| crystal | space group | theory | atomic volume [Å3/atom] |
|---|---|---|---|
| TiSi₃C₄ | P3m1 | GGA-PBEsol | 10.9 |